Calculated properties

rev-vdW-DF2 gives the reaction CoO(tmeda)* → CoO* + tmeda* on Co(0001) (tmeda: tetramethylethylenediamine) (remark: this method puts whole depositions too far uphill) an energy change of the surface reaction, each species adsorbed on its own of 0.99 eV.
HSE06 ΔSCF on r2SCAN+rVV10 geometries gives a surface O atom (bonded to 2 Hf, and to Zr of the adsorbate; level with the adsorbate-free surface's top heavy atom) beside the adsorbed product of the step Zr(NMe2)4 → Zr(NMe2)3* + NMe2* on bare monoclinic HfO2(-111) (coverage 0.76 per nm²) (remark: its lab check passed, but had no case like this; the product may have lower forms) an E<sub>B</sub>(O 1s) (adsorbate-free surface E<sub>vac</sub> = 0, calibrated to one experimental line) of 535.33 eV and a ΔE<sub>B</sub>(O 1s) relative to the substrate line of -0.16 eV.
HSE predicts that an In vacancy near the interface of Al<sub>2</sub>O<sub>3</sub> on cation-terminated In<sub>0.5</sub>Ga<sub>0.5</sub>As(001) (0.3 Å in from the Al<sub>2</sub>O<sub>3</sub>-covered, cation-terminated bottom (001) surface of In<sub>0.5</sub>Ga<sub>0.5</sub>As, interface 2, site coordinated to 2 As and 3 O) (remark: one site in one model; the defect moves or rebonds away from this site) has a M<sub>tot</sub> (spin) for charge state +1 of 0.00 Bohr magnetons and a closest O···As approach across the vacancy at charge state +1 of 1.82 angstrom.
r²SCAN predicts that an O atom (bonded to 2 Ga and 2 Zn at 1.95 to 2.03 Å) in In-Ga-Zn oxide (amorphous, 1:2:1 metal atomic ratio) (quenched structure 8, no defects) (remark: such values missed their lab check; a learned potential made the glass) has a ¹⁷O NMR quadrupolar coupling parameter C_Q of -2.31 MHz and an asymmetry η<sub>Q</sub> of the quadrupole coupling tensor of 0.69.
DD-RSH-CAM + a hydrogenic model with r2SCAN's band mass predicts that the Zn<sub>Al</sub> defect in Ga<sub>7</sub>AlAs<sub>8</sub> (gallium aluminum arsenide) (space group No. 216) (ordered alloy) (remark: spin-orbit coupling matters here, and is left out; this method missed its lab check) has a (1−/0) charge transition level above the VBM of 0.04 eV and a (1−/0) charge transition level below the CBM of 1.67 eV.
RPBE//rev-vdW-DF2 gives the HI(a) → H(a) + I(a) step on a tetragonal WSi<sub>2</sub>(112) slab with Si termination and a pre-existing Cl adlayer of 4.8 atoms per nm² (1.24 nm² surface supercell) (remark: any barrier to entering the layer is left out) a transition-state energy referenced to the vapor-phase reactant of 1.01 eV.
G0W0@ωB97X-D3(BJ)//ωB97X-D3(BJ) gives gaseous BMe2(hfac) (name: (hexafluoroacetylacetonato)dimethylborane) a BE of occupied level 7 (levels counted from the highest, degeneracies grouped) of 14.2 eV, a BE of occupied level 8 (levels counted from the highest, degeneracies grouped) of 14.4 eV, a BE of occupied level 9 (levels counted from the highest, degeneracies grouped) of 15.0 eV, a BE of occupied level 10 (levels counted from the highest, degeneracies grouped) of 15.6 eV, a BE of occupied level 11 (levels counted from the highest, degeneracies grouped) of 16.0 eV and a BE of occupied level 12 (levels counted from the highest, degeneracies grouped) of 16.5 eV.
r²SCAN predicts that an added Au atom in a-Cu<sub>50</sub>Zr<sub>50</sub> (relaxation started from the biggest holes in the network, averaged over sites) (remark: a learned potential made the glass) has a local moment on the Au atom at its resting site of 0 Bohr magnetons and a shortest interatomic distance from Au after relaxation of 2.61 angstrom.